crystal & space group & functional & result \\
\hline
Mo3N2 & R-3m & vdW-DF-cx & magnetic moment 0.00 μB per atom \\
Ba2HgTe3 & Pnma & r2SCAN & shear modulus 15 GPa; Young's modulus 39 GPa \\
Mg6Pd3Sn & P4/mmm & phonons alone in r2SCAN, at 300 K & mean free path of electrons at 300 K in r2SCAN 14.4 nm \\
Zr5Ge3 (0001) & P63/mcm & r2SCAN & work function 3.26 eV \\
La3Ni2C2 & I-4m2 & r2SCAN & magnetic moment 0.00 μB per atom \\
AgNbO3 & C2/m & r2SCAN & bulk modulus 66 GPa \\
PbHfS3 & Pnma & HSE06, on the structure from r2SCAN+rVV10, of the electrons alone, at long wavelengths & birefringence in HSE06 0.012; refractive index in HSE06 3.053 \\
K4(O2)F2 & Cmmm & HSE06 & computed least direct gap 2.03 eV \\